CaAuBi [P63mc] was studied in r2SCAN+rVV10, where its real part of the dielectric function at 633 nm equals 16 and its imaginary relative permittivity (2nk) at 633 nm equals 21.
Within r2SCAN, CoMnN2 [I-42d] is found to have an ε″ (interband, 3 eV) of 12 and an ε″ (interband, 5 eV) of 5.7.